Within vdW-DF-cx, a (0001) film of Mg3La (approximately 8 Å thick) (remark: doubtful) is found to have an average DOS within approximately ±0.2 eV of the Fermi level of 0.938 states/eV per atom.
a (11-20)-oriented MgNi4P2 surface (R-3m, #166) (9.4 Å thick film) was studied in PBEsol, where its average DOS within approximately ±0.2 eV of the Fermi level equals 0.678 states/eV per atom.
Within r2SCAN, Cu3Au-type Mn3Sb is found to have an average DOS within approximately ±0.2 eV of the Fermi level of 1.030 states/eV per atom, an average band velocity magnitude at E_F of 3.363 10⁵ m/s, an electron spin polarization in an energy window around E_F of -61.83 % and a highest spin moment of any atom of 3.841 μ_B.
Within HSE06, a (100) film of SrInP (about 7 Å thick (on the ordered crystal's own axes)) (remark: doubtful) is found to have an average DOS within approximately ±0.2 eV of the Fermi level of 0.343 states/eV per atom.
a (100)-oriented Ca2Pd2Bi surface (C2/c, #15) (19.4 Å thick film) was studied in r2SCAN, where its average DOS within approximately ±0.2 eV of the Fermi level equals 0.301 states/eV per atom.
Within r²SCAN+rVV10, a (110)-oriented Ti4WCo3 surface (P4/mmm, #123) (10.7 Å thick film) is found to have an average DOS within approximately ±0.2 eV of the Fermi level of 0.861 states/eV per atom.
Within vdW-DF-cx, a (10-11)-oriented beta-Ta2N surface (10.0 Å thick film) is found to have an average DOS within approximately ±0.2 eV of the Fermi level of 0.641 states/eV per atom.
Within LDA, a (100)-oriented Zr6MoAg surface (C2/m, #12) (4.7 Å thick film) is found to have an average DOS within approximately ±0.2 eV of the Fermi level of 1.216 states/eV per atom.
MgNbCo2 (Fm-3m, #225) was studied in r2SCAN, where its average DOS within approximately ±0.2 eV of the Fermi level equals 0.403 states/eV per atom, its average band velocity magnitude at E_F equals 3.865 10⁵ m/s, its electron spin polarization in an energy window around E_F equals 78.67 % and its highest spin moment of any atom equals 0.899 μ_B.
The (10-11) surface of Ir2PdSn4 (R-3m) (3.6 Å film) was studied in vdW-DF, where its average DOS within approximately ±0.2 eV of the Fermi level equals 0.755 states/eV per atom.
La2Pt3NiIn2 (P3m1, #156) was studied in optB88-vdW, where its average DOS within approximately ±0.2 eV of the Fermi level equals 0.502 states/eV per atom.
Within PBEsol, Cu2Al5 (I4/mmm, #139) is found to have an average DOS within approximately ±0.2 eV of the Fermi level of 0.379 states/eV per atom.
a (001)-oriented U2RuC2 surface (I4/mmm, #139) (18.5 Å thick film) was studied in r2SCAN, where its average DOS within approximately ±0.2 eV of the Fermi level equals 0.731 states/eV per atom, its electron spin polarization in an energy window around E_F equals 78.11 % and its highest spin moment of any atom equals 1.130 μ_B.
Within PBEsol, the (001) surface of Ti4Nb2Mo (P-1) (6.0 Å film) is found to have an average DOS within approximately ±0.2 eV of the Fermi level of 1.259 states/eV per atom.
The (110) surface of CaAuZn3 (Cmcm) (15.3 Å film) was studied in HSE06, where its average DOS within approximately ±0.2 eV of the Fermi level equals 0.397 states/eV per atom.
The (001) surface of TaV2Si6 (C222) (6.4 Å film) was studied in PBEsol, where its average DOS within approximately ±0.2 eV of the Fermi level equals 0.991 states/eV per atom.
A (100) film of Sc4SiPS2 (approximately 10 Å thick) was studied in PBEsol (remark: doubtful), where its average DOS within approximately ±0.2 eV of the Fermi level equals 0.286 states/eV per atom.
Within optPBE-vdW, a (001)-oriented NaCl-type NpAs surface (5.7 Å thick film) is found to have an average DOS within approximately ±0.2 eV of the Fermi level of 2.497 states/eV per atom, an electron spin polarization in an energy window around E_F of 97.51 % and a highest spin moment of any atom of 3.833 μ_B.
A (110) film of Hf3RhCu2 (t_film ≈ 9 Å, surface ∥ parent {110}_cubic, outermost Cu → Au) was studied in HSE03, where its average DOS within approximately ±0.2 eV of the Fermi level equals 0.688 states/eV per atom.
Within r²SCAN+rVV10, a (100)-oriented Mn2ZrGe2 surface (I4/mmm, #139) (5.6 Å thick film) (remark: doubtful) is found to have an average DOS within approximately ±0.2 eV of the Fermi level of 0.612 states/eV per atom.
TaPd2Cu (I4/mmm, #139) was studied in r2SCAN, where its average DOS within approximately ±0.2 eV of the Fermi level equals 0.490 states/eV per atom and its average band velocity magnitude at E_F equals 2.735 10⁵ m/s.
a (10-10)-oriented YNi2In surface (P6_3/mmc, #194) (11.3 Å thick film) was studied in PBEsol, where its average DOS within approximately ±0.2 eV of the Fermi level equals 0.679 states/eV per atom.
The (001) surface of YRe4Si2 (P42/mnm) (8.2 Å film) was studied in HSE06, where its average DOS within approximately ±0.2 eV of the Fermi level equals 0.427 states/eV per atom.
a (001)-oriented Ta8Au surface (I4/mmm, #139) (3.4 Å thick film) was studied in r2SCAN, where its average DOS within approximately ±0.2 eV of the Fermi level equals 1.221 states/eV per atom.